{"formula": "fergusonite lutetium orthotantalate", "sg": "C2/c, No. 15", "case": "Ni_Ta, sublattice concentration 1/4", "xc": "HSE06", "substitution energy [eV]": 11.4}
{"formula": "Au2Ge4Rh2Sr3", "sg": "C2/m, No. 12", "case": "Co_Rh, sublattice concentration 1/6", "xc": "PBEsol", "substitution energy [eV]": 1.1}
{"formula": "Al5Cu2", "sg": "R-3m, No. 166", "case": "Sn_Al (next to 12 Al), sublattice concentration 1/35", "xc": "PBEsol", "substitution energy [eV]": 0.8}
{"formula": "Ru6Sc5Zr", "sg": "C2/m, No. 12", "case": "Y_Sc (site 3 of 3), sublattice concentration 1/10", "xc": "SOGGA", "remark": "doubtful: it includes the strain energy of another functional's geometry", "substitution energy [eV]": 0.7}
{"formula": "CdGePAs", "sg": "Cc", "case": "S substituting for P, 1 in 8", "xc": "MACE-MPA-0+D3(BJ) (machine-learned potential)", "substitution energy [eV]": -0.5}
{"formula": "Au6LaSi2", "sg": "P4/mmm, No. 123", "case": "In_Si, sublattice concentration 1/8", "xc": "r²SCAN+rVV10", "substitution energy [eV]": 0.4}
{"formula": "Al3Ru2", "sg": "I4/mmm, No. 139", "case": "Pb_Ru, sublattice concentration 1/18", "xc": "GAM", "remark": "doubtful: it includes the strain energy of another functional's geometry", "substitution energy [eV]": 3.9}
{"formula": "Mg2O7Zn5", "sg": "C2/m, No. 12", "case": "Ag_Zn (site 1 of 3), sublattice concentration 1/15", "xc": "PBEsol", "substitution energy [eV]": 3.6}